Task: estimate the scalar-relativistic CCSD(T) result for the Na + As system (two neutral atoms in free space) (zero of energy at infinitely separated atoms, lowest electronic state obtained) (remark: not checked against measurements).
Answer: pair interaction energy at an interatomic distance of 0.5 Å 734.5 eV, pair interaction energy at an interatomic distance of 0.6 Å 433.8 eV, pair interaction energy at an interatomic distance of 0.7 Å 259.2 eV, pair interaction energy at an interatomic distance of 0.8 Å 153.7 eV, pair interaction energy at an interatomic distance of 0.9 Å 93.14 eV and pair interaction energy at an interatomic distance of 1 Å 58.47 eV

Task: estimate the transition-state theory on ωB97M-V//r2SCAN+rVV10 result for tetrakis(dimethylamido)zirconium adsorbed on a full inhibitor layer of bis(dimethylamino)dimethylsilane (bound by SiMe2(NMe2)2 + H* → SiC4H12N* + C2H7N; 2.1 per nm²), less one molecule per cell, on a-SiO<sub>2</sub> with a surface OH coverage of 4.1 per nm² (lateral cell area: 1.45 nm²) (remark: not checked against measurements; one patch of a glass that a learned potential made; the reference layer relaxed to a lower form; the slab has a lower form; with estimated vibrations).
Answer: Arrhenius desorption activation energy of the intact molecule at 250 °C 0.78 eV, log10 of the molecular desorption rate constant in s⁻¹ at 150 °C 9.6, log10 of the molecular desorption rate constant in s⁻¹ at 250 °C 11.4 and log10 of the molecular desorption rate constant in s⁻¹ at 350 °C 12.6

Q: What does transition-state theory on rev-vdW-DF2//r2SCAN+rVV10 give for the reaction O-[C3H9Si]* + MoO2Cl2 → O-MoO2Cl* + [C3H9Si]Cl at a full inhibitor layer of hexamethyldisilazane (bound by SiMe3(NHSiMe3) + H* → SiC3H9* + SiC3H11N; 2.7 per nm²), less one molecule per cell, on amorphous Al2O3 with 7.2 OH per nm² (1.11 nm² cell, gas at 10 Pa) (remark: not checked against measurements; one patch of a glass that a learned potential made; the slab has a lower form; with estimated vibrations)?
A: The log10 of the net turnover frequency in s⁻¹ at 250 °C, neglecting competing reactions is -5.3, the log10 of the net turnover frequency in s⁻¹ at 400 °C, neglecting competing reactions is -4.5 and the log10 of the net turnover frequency in s⁻¹ at 550 °C, neglecting competing reactions is -4.0.

Task: estimate the rev-vdW-DF2 result for the carbon-depositing step CH<sub>2</sub>C* → CH<sub>2</sub>* + C* on the (10-11) face of ruthenium (remark: this method missed its lab check).
Answer: activation energy from the adsorbed reactant 1.12 eV

Q: What does r2SCAN+rVV10 give for a free-standing (112) film of 8 cation layers cut from tetragonal (P42/nmc) ZrO2 (indexed on a 3.6 × 3.6 × 5.2 Å cell, at -1.5% biaxial strain, bare) (remark: not checked against measurements)?
A: The mean cation–O bond length for 2-coordinate O at the surface is 2.06 Å, the average Bader charge on surface O atoms bonded to 2 cations is -1.28 e, the mean cation–O bond length for 3-coordinate O at the surface is 2.12 Å and the average Bader charge on surface O atoms bonded to 3 cations is -1.30 e.

Task: estimate the r²SCAN result for an In atom (bonded to 5 O; 2.71 Å from the defect) at an O vacancy holding two H (charge +2; as one H on metal and a hydroxyl; the missing O was bonded to 2 In, 1 Ga and 1 Zn; nearest metals Ga at 1.7 Å, Zn at 2.2 Å, In at 2.3 Å, In at 2.3 Å and In at 3.7 Å) in amorphous InGaZnO4 (cooled at 270 K/ps) (remark: such values missed their lab check, which had only other elements; a learned potential made the glass).
Answer: ¹¹⁵In quadrupolar coupling constant C_Q -336 MHz and quadrupolar asymmetry 0.24

Q: What does LDA give for wz-GaN:Zn,Zr with 12.5% Zn and 12.5% Zr as percentages of all cation sites (stress-free, one Ga<sub>36</sub>Zn<sub>6</sub>Zr<sub>6</sub>N<sub>48</sub> SQS, homogeneous ferroelectric reversal along the path through the layered-hexagonal nonpolar reference) (remark: the same calculation in r2SCAN+rVV10 missed its lab check; real films switch at far lower fields)?
A: The forward intrinsic coercive field (maximum-slope estimate from the switching path) is 25.6 MV/cm and the E<sub>c</sub> (intrinsic, max. path slope, backward) is 27.0 MV/cm.

Q: What does RPBE ΔSCF on r2SCAN+rVV10 geometries give for a Si atom (bonded to N of the surface) of reacted SiH4 (split into SiH2 (on N and Ta) and 2 × H (on Ta)) on adsorbate-free cubic-phase TaN(100) with structural distortion (coverage = 0.65/nm2) (remark: its lab check passed, but had no case like this; the thin slab distorts; the surface is metastable, as it has a lower form; the slab is probably too thin, so it may be 0.4 eV off; other products may be lower)?
A: The Fermi-referenced Si 2p3/2 XPS binding energy calibrated to a single measured peak is 100.80 eV.

Task: estimate the optB88-vdW//rev-vdW-DF2 result for CNH<sub>2</sub>_ads → CNH_ads + H_ads on silicon-terminated NbSi<sub>2</sub>(10-12) (remark: the same calculation in rev-vdW-DF2 missed its lab check; the surface itself rearranges).
Answer: activation energy from the adsorbed reactant 1.02 eV

Q: What does r2SCAN+rVV10 give for Au_2 cluster on an h-BN monolayer (most stable 3D or vertical isomer)?
A: The closest Au···Au contact within the cluster is 2.47 Å, the shortest distance to a surface N atom is 2.23 Å, the total Bader charge of the cluster is -0.12 e, the Hirshfeld net spin population N↑ − N↓ of the cluster is 0.0 μB and the energy to detach the cluster from the support with its shape held frozen (positive if bound) is 1.13 eV.

Task: estimate the PBEsol on HSE06 geometries result for substitutional C paired with substitutional Pt in Si-I (charge -1, spin 1/2, about Cs symmetry, nucleus: Si with 4 Si at 2.35 to 2.37 Å, 6.02 Å from the atom with the most spin, mean of 2 alike) (remark: the isotropic part lacks core polarization).
Answer: Fermi-contact hyperfine coupling a for silicon-29 -30.3 MHz and ²⁹Si anisotropic hyperfine parameter b (with A∥ = a + 2b) -2.83 MHz

Q: What does rev-vdW-DF2 give for CH3CCHC adsorbed on Si-terminated HfSi(210) (axes b < c < a) (remark: this method missed its lab check)?
A: The formation energy ΔE<sub>f</sub> with respect to gaseous CH<sub>4</sub> and H<sub>2</sub> is 3.62 eV.